Calculated properties

Within CCSD(T)//ωB97X-D3(BJ), gaseous TaMeCl3 (name: trichloro(methyl)tantalum) (remark: not checked against measurements) is found to have a vertical ionization energy of 7.24 eV, an adiabatic ionization energy of 6.81 eV and a vertical electron affinity of 1.10 eV.
Rh(C2H5)F* dissociation into RhF* and C2H5* on the Al/Rh-terminated RhAl(110) surface was studied in harmonic transition-state theory on optB88-vdW//rev-vdW-DF2 (remark: the same calculation in rev-vdW-DF2 missed its lab check on barriers; further bonds break past the saddle), where its log10 of the forward rate constant in s⁻¹ (200 °C) equals 4.3, its log10 of the forward rate constant in s⁻¹ (300 °C) equals 5.8, its log10 of the forward rate constant in s⁻¹ (400 °C) equals 6.9 and its log10 of the backward rate constant in s⁻¹ (300 °C, per site at unit coverages) equals 11.4.
Within HSE06 hybrid DFT, hafnium-site silicon in baddeleyite-type hafnium(IV) oxide (total magnetic moment 1 μB for q = +1 and 0 μB for q = 0) is found to have a transition level above valence band (+1/0) of 0.70 eV and a transition level below conduction band (+1/0) of 5.02 eV.
Within HSE06 (partly with r2SCAN force constants) + T-matrix and Boltzmann transport, indium-site titanium in bixbyite diindium trioxide (Ia-3) (In(C2) site, q = +1, without phonon-carrier scattering) (remark: the same calculation in r2SCAN missed its lab check on dopants that give free carriers; the defect's scattering is probably a little low) is found to have a lattice thermal conductivity at 300 K (1e17 defects/cm³) of 12.8 W/(m K), a lattice thermal conductivity at 300 K (1e18 defects/cm³) of 12.7 W/(m K), a lattice thermal conductivity at 300 K (1e19 defects/cm³) of 12.7 W/(m K), a lattice thermal conductivity at 300 K (1e20 defects/cm³) of 12.0 W/(m K) and a lattice thermal conductivity at 300 K (1e21 defects/cm³) of 9.15 W/(m K).
Within RPBE on rescaled r2SCAN geometries, F trapped at a vacancy in hexagonal elemental ruthenium (Ru) (P63/mmc) (remark: not checked against measurements) is found to have a log10 of the vacancies per host atom needed to trap half of the F (100 °C) of -57.5, a log10 of the vacancies per host atom needed to trap half of the F (400 °C) of -32.2 and a log10 of the vacancies per host atom needed to trap half of the F (800 °C) of -20.5.
Within r2SCAN meta-GGA, an O atom (bonded to 1 In and 2 Ga; 3.49 Å from the defect) at an O vacancy holding one H (charge +1; as H on metal; the missing O was bonded to 1 In and 2 Ga; nearest metals Ga at 1.8 Å, In at 2.0 Å, Ga at 2.7 Å, Zn at 3.2 Å and In at 3.3 Å) in non-crystalline In–Ga–Zn oxide with [In]:[Ga]:[Zn] = 2:1:1 (remark: not checked against measurements; a learned potential made the glass; without the cell's charged background, about 0.2 eV higher per unit of positive charge; with the core hole its sign may differ) is found to have an initial-state O 1s binding-energy shift (relative to its element's mean in the defect-free film) of 0.13 eV and an initial-state O 1s binding-energy shift (relative to the same atom without the defect) of -0.01 eV.
A gain peak (mostly the O-H stretch of OH bonded to Hf; the lower in wavenumber of 2 such) in the infrared difference spectrum (after less before, reacting groups only, field normal to the surface, 20 cm-1 line width) of the step Hf-O-H* + SiCl4 → Hf-O-SiCl3* + HCl (earlier: HfCl4 binds at O-H and loses Cl as HCl, then H2O replaces the grafted group's Cl with OH, releasing HCl (three times)) on alpha-cristobalite SiO2 (101) surface carrying 4.9 × 10¹⁴ single silanols/cm² (cell area 1.6 nm²) was studied in r2SCAN+rVV10 (remark: such values missed their lab check in r2SCAN+rVV10; the product may have lower forms), where its harmonic wavenumber equals 3819 cm-1.
Within LAK on r2SCAN geometries, an O atom (bonded to 2 In, 1 Ga and 1 Zn; 2.82 Å from the defect) at an O vacancy (charge 0; the missing O was bonded to 1 In, 1 Ga and 1 Zn; nearest metals Ga at 1.5 Å, In at 1.7 Å, Zn at 2.3 Å, In at 3.2 Å and Zn at 3.4 Å) in non-crystalline In–Ga–Zn oxide with [In]:[Ga]:[Zn] = 4:2:3 (remark: such values missed their lab check; a learned potential made the glass) is found to have a quadrupole coupling C_Q of ¹⁷O of 2.04 MHz.
Within HSE06 on r2SCAN+rVV10 geometries, the antipolar Pbca phase of ZrO2 (epitaxially strained to the (111) plane of the polar phase at +2% biaxial strain, in its own lowest-energy orientation) (remark: not checked against measurements) is found to have a computed band gap of 5.31 eV.
gaseous TaHCl4 was studied in ωB97X-D3(BJ), where its dipole moment equals 0.38 D.
Within r2SCAN+rVV10, Ca-doped Al0.75Sc0.25N in the planar-constrained layered hexagonal phase (6.25% cation substitution, compensating vacancies at 2.08% of N sites) (no applied stress, one SQS realization with cell contents Al33Sc12Ca3N47) is found to have an effective coordination number of Al of 4.4, a mean bond length of Al of 1.961 Å, an effective coordination number of Sc of 4.8, a mean bond length of Sc of 2.117 Å, an effective coordination number of Ca of 4.5 and a mean bond length of Ca of 2.265 Å.
the transition state of the gas-phase oxidative addition Rh(acac) + H2 → RhH2(acac) (triplet path, step 2 of 2; acac: acetylacetonate) was studied in ωB97X-D3(BJ), where its magnitude of the imaginary frequency equals 100 cm-1, its total Hirshfeld charge on the first reactant's atoms equals 0.15 e and its net spin population on the first reactant's atoms equals 1.92.
MoO(HCl)NCl3* dissociation to MoONCl3* + HCl* on β-Mo2N(001) (Mo/N termination) was studied in rev-vdW-DF2 (remark: this method missed its lab check; only an estimate, as no saddle converged), where its activation barrier from the adsorbed reactant equals 0.22 eV.
Within harmonic transition-state theory on RPBE//rev-vdW-DF2, the I-transfer step from adsorbed MoOI to the Mo(111) surface, MoOI* → MoO* + I* is found to have a log10 of the forward rate constant in s⁻¹ (200 °C) of 4.5, a log10 of the forward rate constant in s⁻¹ (300 °C) of 5.9, a log10 of the forward rate constant in s⁻¹ (400 °C) of 6.8 and a log10 of the backward rate constant in s⁻¹ (300 °C, per site at unit coverages) of 4.9.
Al(CH3CH(CH2)CH3)Br2 adsorbed at the Al/Sc-terminated (111) face of Al3Sc was studied in detailed balance with unit sticking on rev-vdW-DF2 (remark: this method missed its lab check on binding energies), where its log10 of the desorption rate constant in s⁻¹ (200 °C) equals -4.2, its log10 of the desorption rate constant in s⁻¹ (300 °C) equals -0.4 and its log10 of the desorption rate constant in s⁻¹ (400 °C) equals 2.2.
Ga–P bond scission in Ga(OH)2(H2O)-PH2, a molecular model of GaP, via acidic hydrolysis with H3O⁺ in water (hydrolysis reaction, 2 additional explicit waters, etchant concentration 1 mol/L) was studied in B3LYP-D4/C-PCM (remark: this method missed its lab check; the metal has fewer neighbors than in many solids, so may react far more easily than its film; the metal may hold too few waters; ωB97M-V's barriers on metals are below measured ones), where its Gibbs energy rise at 25 °C (between the two points that set ωB97M-V's barrier) equals 61.9 kJ/mol.
a 5-atom W cluster on a free monolayer of MoS2, with one top S in 16 missing (lowest form found, unreacted with the surface) was studied in DFT (PBEsol) (remark: the same calculation in r2SCAN+rVV10 missed its lab check; each separated part has a vacancy of its own; rests on an intact structure that is metastable against reacting with the surface), where its binding energy per atom against isolated adatoms (positive if bound) equals 0.97 eV, its energy to detach one atom as an isolated adatom equals 1.89 eV and its energy to split into adsorbed clusters of 3 and 2 atoms equals 2.58 eV.
OH_Se in free-standing monolayer 1T-ZrSe2 was studied in dielectric-dependent range-separated hybrid r2SCAN (remark: such values missed their lab check), where its transition level above valence band (+1/-1) equals 1.19 eV, its transition level below conduction band (+1/-1) equals 0.63 eV and its transition level relative to the vacuum level (+1/-1) equals -5.30 eV.
Within r2SCAN + T-matrix and Boltzmann transport, gallium-site antimony in gallium monoarsenide (GaAs) (1×10²⁰ cm⁻³ of defects in the +2 charge state, neglecting phonon-carrier scattering) (remark: this method missed its lab check on dopants that give free carriers; the change in the bonds probably reaches beyond the atoms calculated) is found to have a lattice thermal conductivity at 300 K (with only the defect's mass change) of 35.0 W/(m K).
Within HSE06 hybrid DFT, C_i (intralayer) in free-standing monolayer 1T-PtSe2 is found to have a most stable charge with Fermi level in mid gap of 0.00 e, a highest stable charge of 1 e and a lowest stable charge of -1 e.
The reaction N-H* + GaMe3 → N-GaMe2* + CH4 (first ligand exchange) on (NH2 + H)/Si(100)-(2×1) at one pair per dimer with all NH2 along the same edge of the row (1.18 nm² supercell) was studied in HSE06-D3(BJ)//r2SCAN+rVV10 (remark: not checked against measurements), where its adsorption energy before reaction (negative if bound) equals -1.04 eV, its reaction energy (from the separated reactants to the separated products) equals -1.45 eV, its reaction energy (from the separated reactants to the adsorbed products, before desorption) equals -1.65 eV and its desorption energy of the gaseous product equals 0.20 eV.
WF6 adsorbed on a full inhibitor layer of aniline (bound by aniline + OH* → C6H6N* + H2O; 4.5 per nm²), less one molecule per cell, on amorphous Al2O3 surface bearing 7.2 OH groups per nm² (lateral cell area 1.11 nm², under 10 Pa of gas) was studied in transition-state theory on r2SCAN+rVV10 (remark: not checked against measurements; one patch of a glass that a learned potential made; the slab has a lower form; with estimated vibrations), where its log10 of the equilibrium fractional coverage by the intact molecule, ignoring reactions (400 °C) equals -7.7.
W_4 on clean TiC(100) (putative global minimum, unreacted with the surface) was studied in r2SCAN+rVV10 (remark: this method missed its lab check), where its binding energy per atom against isolated adatoms (positive if bound) equals 1.21 eV, its energy per atom relative to the bulk metal equals 2.12 eV, its binding energy per atom against free atoms (positive if bound) equals 6.23 eV and its energy to split into adsorbed clusters of 2 and 2 atoms equals 4.32 eV.
Within r2SCAN meta-GGA, wurtzite-structure AlN containing 16.7 at.% calcium and 16.7 at.% silicon relative to total cations ((0001) layer biaxially strained by +1%, one quasi-random Al32Ca8Si8N48 structure, one polar domain) (remark: not checked against measurements) is found to have an elastic constant C11 of 298 GPa, an elastic constant C12 of 115 GPa, an elastic constant C13 of 97 GPa, an elastic constant C33 of 278 GPa and an elastic constant C44 of 97 GPa.